Simulation summary

VASP (PBE) gives phosphorus in silicon (001) strained by +3% and exposed to arsenic at Δμ = 0 eV a clearing chemical potential of -0.829 eV, a distance to the nearest phase boundary of 0.76 eV and a ΔE_seg of -0.242 eV.
r²SCAN gives Si in Ge(001) in the presence of Cl (Δμ = −0.05 eV) a clearing chemical potential of -0.842 eV, a distance to the nearest phase boundary of 0.76 eV and a ΔE_seg of -0.343 eV.
r²SCAN predicts that Al in Ge(001) at +3% strain under Br at Δμ = −0.4 eV has a clearing chemical potential of -0.877 eV, an average surface stress of -0.0482 N/m, a distance to the nearest phase boundary of 0.44 eV and a ΔE_seg of -0.361 eV.